First-principles data

bare Ru(0001), surface Ru atom (bonded to 9 Ru, and to 2 Si of the adsorbate; 0.1 Å above the adsorbate-free surface's top heavy atom) beside reacted Si2Cl6 (split into ClSi (on Ru), 3 × Cl (on Ru) and Cl2Si (on Ru)), coverage 0.99 per nm² by r2SCAN+rVV10 (remark: other products may be lower) => smallest bond length d(Ru–Ru) 2.66 Å, longest Ru–Ru bond length 2.82 Å, length of the shortest ruthenium–silicon bond to the adsorbate 2.28 Å, max. Ru-Si bond length (substrate-adsorbate) 2.36 Å